compound	space group	case	theory	remark	result
diamond-cubic Ge	Fd-3m	interstitial Ti, at the measured lattice, charge +2, spin 1, about C3v symmetry, nucleus: Ge with 4 Ge at 2.45 to 2.57 Å and 1 Ti at 2.83 Å, 2.83 Å from the atom with the most spin, mean of 3 alike	DD-PBE0 on HSE06 geometries	the isotropic part lacks core polarization	⁷³Ge isotropic HF parameter a 1.58 MHz; ⁷³Ge dipolar hyperfine constant T (A∥ = a_iso + 2T) -0.69 MHz
TiSi2	Cmcm	cleavage on the (010) plane, C49 structure, axes a < c < b, cut between atomic planes 1.57 Å apart, with Si outermost on both sides	DFT (r2SCAN)	-	rigid-body separation energy E_sep at a crack opening of 1.05 Å 2.393 J/m²; rigid-body separation energy E_sep at a crack opening of 1.4 Å 2.963 J/m²; rigid-body separation energy E_sep at a crack opening of 1.9 Å 3.354 J/m²; rigid-body separation energy E_sep at a crack opening of 2.6 Å 3.566 J/m²; rigid-body separation energy E_sep at a crack opening of 3.6 Å 3.659 J/m²; unrelaxed W_sep at large separation 3.700 J/m²
amorphous In-Ga-Zn oxide (In:Ga:Zn = 2:1:2)	-	O atom (bonded to 2 In, 1 Ga and 1 Zn; 3.25 Å from the defect) at interstitial H (charge -1; as H on metal; nearest metals Zn at 1.6 Å, In at 1.9 Å, Ga at 3.4 Å, Zn at 3.5 Å and Zn at 3.5 Å)	DFT (r2SCAN)	not checked against measurements; a learned potential made the glass; usually not the lowest form at this charge; without the cell's charged background, about 0.2 eV higher per unit of positive charge; with the core hole its sign may differ	initial-state O 1s core-level binding energy shift relative to the O average in the defect-free film -0.25 eV; initial-state oxygen 1s core-electron binding energy minus that of the same atom without the defect -0.02 eV
dissociation of adsorbed HCOOH into adsorbed CHOH and O on Ir(111) at an EtCp precoverage of 1.2 nm⁻²	-	1.61 nm² cell	harmonic transition-state theory on optB88-vdW//rev-vdW-DF2	the same calculation in rev-vdW-DF2 missed its lab check on clean surfaces' barriers; any barrier to entering the layer is left out	decadic logarithm of the reactive sticking coefficient at 300 °C in the absence of blocking by the layer -5.4
substitutional W on an Zn site with added H near the amorphous HfO2/amorphous InGaZn4O7 interface	-	2.7 Å into the amorphous InGaZn4O7 from interface 1	DFT (r2SCAN)	one site in one model; includes a wider rearrangement of the stack; an unsure charge correction; its depth differs with its charge; not checked against measurements	binding energy relative to interstitial H 5.8 Å into amorphous InGaZn4O7, bound positive, Fermi level at the amorphous InGaZn4O7 valence band edge -0.02 eV; E_bind (> 0 if bound) relative to interstitial H 5.8 Å into amorphous InGaZn4O7, EF at mid-gap (a-InGaZn4O7) -0.02 eV; energy to release H to an interstitial site 5.8 Å into amorphous InGaZn4O7, Fermi level at the CBM of amorphous InGaZn4O7 -0.02 eV
pristine Al(111)	-	C atom (in C11H10Co2O5; bonded to 2 C and 2 Co) of the adsorbed product of the step CCTBA → CO* + C11H10Co2O5* (CCTBA dissociates at its Co-C bond), coverage 0.91 per nm²	r2SCAN on r2SCAN+rVV10 geometries	the product may have lower forms; a charge-transfer final state, so the main line may lie higher	Bader charge on C in the core-hole state, including the charge of the hole -1.21 e; number of electrons gained by the adsorbate on core-hole formation from Bader analysis, which overestimates the charge transfer 0.80
clean GaAs(110) surface	-	Cl atom (in Cl2HSi; bonded to Si; one of 2 alike) of reacted SiHCl3 (split into Cl2HSi (on As) and Cl (on Ga)), coverage 0.74 per nm²	r2SCAN on r2SCAN+rVV10 geometries	other products may be lower	ground-state partial charge on Cl from Bader analysis -0.73 e; Bader charge on Cl in the core-hole state, including the charge of the hole 0.02 e; number of electrons gained by the adsorbate on core-hole formation from Bader analysis, which overestimates the charge transfer 0.47; full span of initial-state Cl 2p3/2 XPS shifts within the set of like atoms (highest − lowest) 0.28 eV
threefold-coordinated N with a dangling bond (bonded to three Ga) near the HfO2/GaN(0001) interface	-	1.2 Å into the GaN from interface 2, the N face, (000-1), of GaN against HfO2, total charge 0, reaction: N-H → bare N + H on a nearby anion	RPBE + transition-state theory with a kT/h prefactor	one path at one site in one model; not checked against measurements	log10(k_forward [s⁻¹]), ZPE included, at 125 °C -6.1; log10(k_forward [s⁻¹]), ZPE included, at 400 °C 1.9